{"compound": "GaTi3Mn2S8", "space_group": "R-3m", "method": "r2SCAN", "remark": "not the ground state; doubtful", "volume [Å³ per atom]": 19.3}